DFT-r2SCAN gives hexagonal Zn3Ni2Sc (P6/mmm, No. 191) a (ρλ)_max (worst transport axis) of 10.6 ×10⁻¹⁶ Ω m².
DFT-r2SCAN gives B2 MgTm a bulk modulus B_0 of 47 GPa.